Hf2IrN2(107) surface (I4/mmm, #139) by DFT (PBEsol) → workfunction 3.94 eV
AgHg2InTe4 (I-4) by derived from HSE06, and from the study of doping limits (r²SCAN+rVV10, against HSE06's band edges) → width of the Fermi-level window between the doping limits 0.43 eV
AgAlTe2 (I-42d, #122) by HSE06 hybrid DFT → calculated E_g^dir 2.09 eV, mass density 5.26 g/cm3, E_hull (compound itself excluded from the hull) -68 meV atom⁻¹; vs experiment: band gap = 2.27 eV (chalcopyrite, 300 K)
Cu2Ga2TeS3 (C2, #5) by r2SCAN meta-GGA → lowest formation energy of an A_B + B_A antisite defect pair 1.01 eV
Ba3Lu4O9(11-26) surface (R3, #146) by r²SCAN+rVV10 → specific surface energy 1.36 J m⁻²
Mg3MoO6 (R3, #146) by HSE06 hybrid DFT → calculated bandgap 3.99 eV
RuIn3Al8Sb12(11-1) surface (P1, #1) by r²SCAN+rVV10 → specific surface energy 0.72 J m⁻²
MgZrO3 (R3c, #161), neutral V_{Mg} defect by r2SCAN meta-GGA → change in total supercell magnetisation on introducing a vacancy 0.00 Bohr magnetons
CaCu4P2 (P42/mnm), interstitial P by r2SCAN meta-GGA → P–host binding energy for a single guest atom -1.76 eV, relaxation volume of one P interstitial 31.6 Å^3, ΔM_tot of the cell on adding one P atom 0.00 Bohr magnetons
SiAs2Se4(0001) surface (R-3m, #166) by r²SCAN+rVV10 → specific surface energy 0.17 J m⁻²
CdBe4Te5 (I-4, #82) by HSE06 hybrid DFT → calculated E_g^dir 3.30 eV, calculated E_g (with SOC) 2.54 eV
CaSnO3 (R-3) by r2SCAN meta-GGA (remark: no self-trapped carrier was found) → self-trapping energy E_ST for electrons 0.00 eV, self-trapping energy of a metal- or metalloid-centered electron polaron 0.00 eV
rock-salt RbI (Fm-3m, #225) by r2SCAN meta-GGA → formation enthalpy -1.73 eV per atom; vs experiment: formation enthalpy = -333.9 kJ/mol, or -1.73 eV/atom (B1, 298.15 K)
V2O(PO4) (I41/amd, #141), (102) face by r2SCAN meta-GGA → workfunction 4.32 eV
V3Cr4 (R3m, #160) by r2SCAN meta-GGA → K_0 129 GPa
MgCd3O4 (P-43m) by HSE06 hybrid DFT (remark: or more) → minimum vertical separation between the two lowest conduction bands near the CBM (HSE06) 3 eV
Ag2BeSiS4 (I-4, #82), Ni_{i} defect by the study of a defect (r²SCAN, against HSE06's band edges) → ΔH_f of the defect at E_F = E_VBM + E_g/2 in its most favorable growth limit 1.82 eV, midgap interstitial formation energy E_form relative to the elemental phase 1.39 eV
SrAl2SiO3N2 (P212121, #19) by DD-RSH-CAM → calculated DD-RSH-CAM band gap 6.76 eV
ordered W0.5Mo0.5(112) surface (Cmmm, #65) by r2SCAN meta-GGA → specific surface energy 3.51 J m⁻²
Mn3Ni20P6(110) surface (Fm-3m, #225), slab: large by r2SCAN meta-GGA → r2SCAN-calculated oxygen adsorption energy ΔE_O -0.95 eV
ordered AlSb0.5As0.5 (P-4m2, #115) by r²SCAN+rVV10 → mass density 4.03 g/cm3, E_hull (compound itself excluded from the hull) 37 meV atom⁻¹, atomisation energy per atom 3.72 eV per atom
Li8In3(11-20) surface (R-3m, #166) by r2SCAN meta-GGA → specific surface energy 0.66 J m⁻²
Co2InSn (Fm-3m, #225) by r2SCAN meta-GGA → lowest formation energy of an A_B + B_A antisite defect pair -0.02 eV
ilmenite NaBiO3(01-12) surface (R-3, #148), against: water by r²SCAN+rVV10 → semilocal ionization energy 7.36 eV, electron affinity χ from a semilocal functional 5.64 eV
Mn4Fe2Ga3 (P-3m1, #164) by r2SCAN meta-GGA → Wulff shape elongation 1, flatness of the crystal's equilibrium form 1.05, ⟨γ⟩_Wulff 1.50 J m⁻², nanoparticle formation energy (size 5 nm) 0.032 eV per atom, equilibrium morphology sphericity 0.95
M'-TbTaO4(010) surface by r2SCAN meta-GGA (remark: 4f levels left out) → ionization potential 7.82 eV
InB3O6 (C2), (10-1) surface by r2SCAN meta-GGA → specific surface energy 0.83 J m⁻²
NiIn18Mo2O36 (P1, #1) by r2SCAN meta-GGA (remark: the magnetic order is undecided) → total magnetic moment per atom 0.04 μB per atom
Fe3Te4(10-11) surface (R-3, #148) by RPBE → energy of oxygen adsorption with the revised Perdew–Burke–Ernzerhof (RPBE) functional 1.83 eV, energy of carbon adsorption with the revised Perdew–Burke–Ernzerhof (RPBE) functional 2.12 eV, RPBE adsorption energy of C relative to that of O 0.30 eV
Rb2CuTaSe4 (Fddd, #70) by r²SCAN+rVV10 → formation enthalpy -1.11 eV per atom
IrPSe (P213) by r2SCAN meta-GGA → calculated bandgap 1.74 eV
La4Zn3Bi8(101) surface (I-42m, #121) by RPBE (remark: on (101), N next to La, H to Bi and La) → RPBE activation energy for NH3 dissociation from the gas phase 0.60 eV, activation barrier E_a for NH3(ads) dissociation calculated with the RPBE functional 1.28 eV, RPBE energy of the NH3 dissociation transition state relative to the gas-phase molecule and clean surface 0.601 eV, final-state energy E_FS for NH3 dissociation (adjacent fragments, RPBE) 0.31 eV